Computed values

Task: estimate the r²SCAN result for TiNi2Pt8 (C2/m).
Answer: theoretical E_g^SOC 0.00 eV

Task: estimate the r²SCAN result for V5Re4 (I4/mmm).
Answer: theoretical E_g^SOC 0.00 eV

Q: What does r²SCAN give for AuCoSe2 (R-3m, no. 166)?
A: The theoretical E_g^SOC is 0.00 eV.

Q: What does r²SCAN give for SnAlLa (P3m1, no. 156)?
A: The theoretical E_g^SOC is 0.00 eV.